Ca<sub>4</sub>Y<sub>7</sub>Bi<sub>4</sub>NbS<sub>8</sub> (P3m1); r2SCAN meta-GGA (remark: the magnetic order is undecided); magnetization M: 0.10 μB/atom